Computed values

crystal & symmetry & theory & result \\
\hline
NbS$_3$ & Cmcm & r2SCAN+rVV10 & energy per unit area required to peel a layer from the bulk 23.5 meV Å⁻²; per-atom exfoliation energy 48 meV per atom; exfoliation energy from a more stable stacking 25.6 meV Å⁻²; monolayer density of states at the Fermi level 0.28 per eV per atom; work function W of the 2D sheet 5.09 eV \\
GeNb$_2$Te$_4$ & P2$_1$/c & r2SCAN+rVV10 & energy per unit area required to peel a layer from the bulk 20.4 meV Å⁻²; per-atom exfoliation energy 75 meV per atom; monolayer E$_{vac}$ − E$_{VBM}$ 4.84 eV \\
Al$_2$CoSe$_4$ & R-3m & r2SCAN+rVV10 & energy per unit area required to peel a layer from the bulk 15.3 meV Å⁻²; per-atom exfoliation energy 27 meV per atom; monolayer E$_{vac}$ − E$_{VBM}$ 4.48 eV; χ (monolayer) 3.87 eV; overall nucleus-to-nucleus thickness of the 2D sheet 9.45 Å \\
ScSe3 & Cmcm & r2SCAN+rVV10 & energy per unit area required to peel a layer from the bulk 24.6 meV Å⁻²; per-atom exfoliation energy 44 meV per atom; monolayer density of states at the Fermi level 0.16 per eV per atom; work function W of the 2D sheet 5.29 eV; overall nucleus-to-nucleus thickness of the 2D sheet 8.16 Å \\
TaMnS$_4$ & P2/m & r2SCAN+rVV10 & energy per unit area required to peel a layer from the bulk 19.8 meV Å⁻²; per-atom exfoliation energy 68 meV per atom; exfoliation energy from a more stable stacking 21.5 meV Å⁻²; monolayer density of states at the Fermi level 0.32 per eV per atom; work function W of the 2D sheet 5.64 eV \\
W$_2$CoCl$_{10}$ & Cc & r2SCAN+U+rVV10 & energy per unit area required to peel a layer from the bulk 12.3 meV Å⁻²; per-atom exfoliation energy 52 meV per atom; exfoliation energy from a more stable stacking 12.9 meV Å⁻²; work function difference ΔΦ between the two faces of the monolayer 0.02 eV \\
Pb$_3$B$_2$O$_6$ & C2/m & r2SCAN+rVV10 & energy per unit area required to peel a layer from the bulk 28.9 meV Å⁻²; per-atom exfoliation energy 45 meV per atom; monolayer E$_{vac}$ − E$_{VBM}$ 5.40 eV \\
AsSeBr & P21/m & r2SCAN+rVV10 & energy per unit area required to peel a layer from the bulk 15.5 meV Å⁻²; per-atom exfoliation energy 65 meV per atom; exfoliation energy from a more stable stacking 15.8 meV Å⁻²; monolayer E$_{vac}$ − E$_{VBM}$ 6.11 eV \\
Cu$_2$Ag$_2$Cl$_5$ & P2$_1$/m & r2SCAN+rVV10 & energy per unit area required to peel a layer from the bulk 19.3 meV Å⁻²; per-atom exfoliation energy 49 meV per atom; monolayer E$_{vac}$ − E$_{VBM}$ 6.44 eV; χ (monolayer) 6.05 eV \\
SnCa$_3$Br$_8$ & R-3m & r2SCAN+rVV10 & energy per unit area required to peel a layer from the bulk 10.3 meV Å⁻²; per-atom exfoliation energy 54 meV per atom; monolayer E$_{vac}$ − E$_{VBM}$ 6.57 eV \\
MnCd$_2$I$_6$ & P-31m & r2SCAN+U+rVV10 & energy per unit area required to peel a layer from the bulk 12.6 meV Å⁻²; per-atom exfoliation energy 65 meV per atom; monolayer E$_{vac}$ − E$_{VBM}$ 6.49 eV \\
SnAc$_2$I$_2$ & R-3m & r2SCAN+rVV10 & energy per unit area required to peel a layer from the bulk 10.9 meV Å⁻²; per-atom exfoliation energy 44 meV per atom; monolayer E$_{vac}$ − E$_{VBM}$ 4.59 eV \\
La$_2$GeI$_2$ & P-3m1 & r2SCAN+rVV10 & energy per unit area required to peel a layer from the bulk 12.4 meV Å⁻²; per-atom exfoliation energy 43 meV per atom; exfoliation energy from a more stable stacking 12.8 meV Å⁻² \\
InSb$_2$Te$_4$ & R-3m & r2SCAN+rVV10 & energy per unit area required to peel a layer from the bulk 21.8 meV Å⁻²; per-atom exfoliation energy 50 meV per atom; monolayer density of states at the Fermi level 0.38 per eV per atom; work function W of the 2D sheet 4.64 eV; overall nucleus-to-nucleus thickness of the 2D sheet 11.06 Å \\
PdLiCl$_4$ & P-1 & r2SCAN+rVV10 & energy per unit area required to peel a layer from the bulk 14.0 meV Å⁻²; per-atom exfoliation energy 52 meV per atom; monolayer E$_{vac}$ − E$_{VBM}$ 7.28 eV; χ (monolayer) 6.38 eV \\
UB$_4$H$_{16}$ & Cmcm & r2SCAN+rVV10 & energy per unit area required to peel a layer from the bulk 12.5 meV Å⁻²; per-atom exfoliation energy 18 meV per atom; monolayer E$_{vac}$ − E$_{VBM}$ 6.60 eV; χ (monolayer) 5.62 eV \\
VTi$_3$Se$_8$ & R-3m & r2SCAN+rVV10 & energy per unit area required to peel a layer from the bulk 19.7 meV Å⁻²; per-atom exfoliation energy 70 meV per atom; exfoliation energy from a more stable stacking 22.1 meV Å⁻²; monolayer density of states at the Fermi level 0.31 per eV per atom; work function W of the 2D sheet 5.57 eV \\
ZrNCl & Pmmn & r2SCAN+rVV10 & energy per unit area required to peel a layer from the bulk 13.7 meV Å⁻²; per-atom exfoliation energy 33 meV per atom; monolayer E$_{vac}$ − E$_{VBM}$ 6.76 eV; χ (monolayer) 4.51 eV; overall nucleus-to-nucleus thickness of the 2D sheet 5.65 Å \\
Y$_3$N$_2$ & R-3m & r2SCAN+rVV10 & energy per unit area required to peel a layer from the bulk 145.7 meV Å⁻²; per-atom exfoliation energy 306 meV per atom; monolayer density of states at the Fermi level 0.35 per eV per atom; work function W of the 2D sheet 3.60 eV; overall nucleus-to-nucleus thickness of the 2D sheet 5.42 Å \\
C & P6/mmm & r2SCAN+rVV10 & energy per unit area required to peel a layer from the bulk 18.0 meV Å⁻²; per-atom exfoliation energy 47 meV per atom; exfoliation energy from a more stable stacking 22.4 meV Å⁻²; work function W of the 2D sheet 4.26 eV; overall nucleus-to-nucleus thickness of the 2D sheet 0 Å \\
GaSe$_2$ & P-1 & r2SCAN+rVV10 & energy per unit area required to peel a layer from the bulk 17.3 meV Å⁻²; per-atom exfoliation energy 87 meV per atom; monolayer E$_{vac}$ − E$_{VBM}$ 4.92 eV; χ (monolayer) 3.82 eV; overall nucleus-to-nucleus thickness of the 2D sheet 2.98 Å \\
ScSiTe$_3$ & P-31m & r2SCAN+rVV10 & energy per unit area required to peel a layer from the bulk 16.2 meV Å⁻²; per-atom exfoliation energy 69 meV per atom; exfoliation energy from a more stable stacking 16.4 meV Å⁻² \\
GaNiBa$_2$ & R3m & r2SCAN+rVV10 & energy per unit area required to peel a layer from the bulk 35.7 meV Å⁻²; per-atom exfoliation energy 145 meV per atom; monolayer density of states at the Fermi level 0.93 per eV per atom; work function W of the 2D sheet 2.62 eV; overall nucleus-to-nucleus thickness of the 2D sheet 4.11 Å \\
V$_2$NiSe$_6$ & C2/m & r2SCAN+rVV10 & energy per unit area required to peel a layer from the bulk 23.9 meV Å⁻²; per-atom exfoliation energy 78 meV per atom; monolayer density of states at the Fermi level 0.25 per eV per atom; energy overlap between the valence and conduction bands of a single layer 0.50 eV; work function W of the 2D sheet 5.30 eV \\
MnSe$_5$ & P2/m & r2SCAN+rVV10 & energy per unit area required to peel a layer from the bulk 20.5 meV Å⁻²; per-atom exfoliation energy 79 meV per atom; monolayer E$_{vac}$ − E$_{VBM}$ 5.70 eV; χ (monolayer) 5.03 eV \\
BaTa4S8 & P-1 & r2SCAN+rVV10 & energy per unit area required to peel a layer from the bulk 25.3 meV Å⁻²; per-atom exfoliation energy 38 meV per atom; monolayer density of states at the Fermi level 0.36 per eV per atom; work function W of the 2D sheet 5.89 eV; overall nucleus-to-nucleus thickness of the 2D sheet 10.85 Å \\
AlPdCaBa & R3m & r2SCAN+rVV10 & energy per unit area required to peel a layer from the bulk 39.4 meV Å⁻²; per-atom exfoliation energy 160 meV per atom; exfoliation energy from a more stable stacking 39.9 meV Å⁻²; monolayer density of states at the Fermi level 0.80 per eV per atom; work function difference ΔΦ between the two faces of the monolayer 0.19 eV \\
CuBa$_2$Ge & R3m & r2SCAN+rVV10 & energy per unit area required to peel a layer from the bulk 38.0 meV Å⁻²; per-atom exfoliation energy 163 meV per atom; monolayer density of states at the Fermi level 0.60 per eV per atom; work function W of the 2D sheet 2.99 eV; net moment μ$_{net}$ of the free-standing layer 0.87 μB per formula unit \\
GeO & Imm2 & r2SCAN+rVV10 & energy per unit area required to peel a layer from the bulk 7.1 meV Å⁻²; per-atom exfoliation energy 22 meV per atom; exfoliation energy from a more stable stacking 20.9 meV Å⁻²; monolayer E$_{vac}$ − E$_{VBM}$ 6.14 eV \\
C$_{14}$H$_9$Cu$_2$N$_5$S$_2$ & P2$_1$ & r2SCAN+rVV10 & energy per unit area required to peel a layer from the bulk 26.2 meV Å⁻²; per-atom exfoliation energy 33 meV per atom; E$_{exf}$ (unrelaxed layer) 34.5 meV Å⁻²; monolayer E$_{vac}$ − E$_{VBM}$ 3.12 eV \\
AuAg$_2$S$_2$ & I4/mmm & r2SCAN+rVV10 & energy per unit area required to peel a layer from the bulk 34.8 meV Å⁻²; per-atom exfoliation energy 91 meV per atom; monolayer density of states at the Fermi level 0.20 per eV per atom; work function W of the 2D sheet 4.94 eV; overall nucleus-to-nucleus thickness of the 2D sheet 4.64 Å \\
Ni3RhTe8 & C2/m & r2SCAN+rVV10 & energy per unit area required to peel a layer from the bulk 35.4 meV Å⁻²; per-atom exfoliation energy 154 meV per atom; monolayer density of states at the Fermi level 0.19 per eV per atom; work function W of the 2D sheet 4.82 eV; overall nucleus-to-nucleus thickness of the 2D sheet 2.82 Å \\